First-principles data

Cd substituting for Al in CaCu2AlS4 (I-42m) (1 in 4) was studied in PET-MAD-S 1.6 (machine-learned potential), where its energy of substitution equals 2.63 eV. Within GGA-PBEsol, a Fe-for-Rh substitution in LiRhF6 (R-3) (1 of 4 replaced) (remark: doubtful: two programs disagree under PBEsol) is found to have an energy of substitution of -1.91 eV.